DFT results

PBEsol+D3(BJ) gives BiSb₂As₅Te₆ (Pm) (remark: doubtful: it includes the strain energy of another functional's geometry) an energy of mixing from Bi3As5Te6 and Sb3As5Te6 in the Pm structure of 1.985 meV/atom.